Simulation summary

orthorhombic PtSbTe [Pmn2_1]; r²SCAN+SOC; theoretical band gap 0.00 eV